DFT results

Compound  Symmetry  Functional  Remark  net spin moment [μ_B/atom]
Al₂O₇Si₂  C2/c  r²SCAN  -  0.00
As₂CuYZn  P3m1  HSEsol  -  0.00
Hg₂KMo₂NbSe₃Te₃  Cm  r2SCAN+rVV10  -  0.00
As₂BaMg₆Si₂  I4/mmm  r²SCAN  -  0.00
ordered Sn₀.₁Ge₀.₅Si₀.₄  I-4  HSE06  -  0.00
CaTh2O5  P21/c  HSE06  -  0.00
Ba₄Bi₃O₁₂Sn  Im-3m  r²SCAN  -  0.00
F₂HTm  P-3m1  r²SCAN  4f moments left out  0.00
BaGa₂O₄  Cm  r2SCANh  -  0.00
WC-type CCr  -  r²SCAN  -  0.00
SrLaTiN3  C2/c  r²SCAN  -  0.00
GeLu₅Pb₃  Cmc2₁  r²SCAN  -  0.00
Hf3B4Se  P-6m2  r²SCAN  -  0.00
montroydite (HgO)  Pnma  r2SCAN+U  -  0.00
InN₃Y₄  P6₃/mmc  r²SCAN  -  0.00
Al₅CuTb₁₈  P-62m  r²SCAN  4f moments left out; the magnetic order is undecided  0.02